Calculated properties

SrCo2F6 (space group P-31m) by hybrid DFT (HSE06) => calculated direct gap E_g^dir 5.08 eV, ρ_calc 4.07 g/cm^3, formation energy with respect to competing phases 10 meV per atom